First-principles data

We ran r2SCAN on Ru₂Pd₁₄NTe₁₆ (space group Amm2) (no spin) and found that its E_f is -0.24 eV/atom. We ran r2SCAN on the (210) surface of ScC (space group Pnma) and found that its ΔE_H* (r2SCAN) is -1.577 eV, its r2SCAN-calculated adsorption energy E_ads for CO is -2.79 eV and its r²SCAN adsorption energy difference ΔE_H − ΔE_CO is 1.22 eV. When Sr12ZnCo5Si12O42 (space group P1) is calculated with r2SCAN+U, the density ρ is 4.02 g/cm³ and the E_compound − E_competing phases is 0 meV atom⁻¹. When a (331)-oriented surface of cubic boron phosphide is calculated with r2SCAN (remark: may be polar), the surface formation energy is 2.42 J/m². We ran r2SCAN+rVV10 on the (10-1) surface of Eu2Zn2P3 (space group C2/m) and found that its E_vac − E_F is 3.80 eV. When IrLi₄ (space group P4/mcc) is calculated with r2SCAN+rVV10, the bulk modulus K is 25 GPa. We ran r2SCAN+rVV10 on Ti4SiN3 (space group P63/mmc) and found that its E_f is -1.69 eV/atom. When NaCo2Ga3 (space group Cmcm) is calculated with r2SCAN, the bulk modulus K is 73 GPa. When the dilute limit of Ca doping in Hf₈C₄N (space group R3̄m) is calculated with r2SCAN, the E_sol(Ca) is 1.82 eV, the solution energy of Ca at the solubility limit is 1.82 eV and the V(cell with one Ca solute) − V(pristine cell) is 6.7 Å^3. We ran HSE06 on SnAg₂BaS₄ (space group I222) and found that its calculated direct band gap is 1.88 eV. We ran HSE06 on BeZn₃S₄ (space group I4̄2m) and found that its cell volume per atom is 18.4 A^3/atom. We ran HSEsol on Sn₄MgPb₁₁Te₁₆ (space group Cm) and found that its net spin moment is 0.00 μB per atom. We ran HSE06 on Zr₃Li₄S₈ (space group R3̄m) and found that its calculated direct band gap is 1.92 eV and its calculated SOC-corrected band gap is 1.88 eV. When stannite copper zinc germanium sulfide is calculated with HSE06, the calculated direct band gap is 1.64 eV. When it is measured, the band gap is 2.25 eV (stannite, 300 K, direct). We ran HSE06, as a correction to r2SCAN+rVV10 on the (0001) surface of Mg2Ga2Te5 (space group P-3m1) and found that its ionization energy I from DFT-HSE06 is 4.75 eV and its hybrid-functional (HSE06) electron affinity at the most stable facet is 3.88 eV. When rhodochrosite (MnCO3) (space group R-3c) is calculated with r2SCAN+U, the maximum local moment m_max is 4.31 μ_B, the spontaneous magnetization is 0.00 T and the magnetic energy difference ΔE = E_other − E_FM (lowest-energy other order) is -11.1 meV per magnetic atom. When it is measured, the ordered moment is 5 μB (calcite, for Mn).